DFT results

Co4 Ni3 Pd3 (P3m1), In_Pd center (site 1 of 3), 8.33% In by r²SCAN -> density of states within about 0.4 eV of the Fermi energy 0.963 states/eV per atom, spin polarization near E_F -67.34 %, total magnetic moment per cell 42.5 μB, largest on-site spin moment 2.120 μB
Pd1 Sn4 (C2/m), Pb_Sn center (site 3 of 3), 1 in 24 by r²SCAN -> density of states within about 0.4 eV of the Fermi energy 0.433 states/eV per atom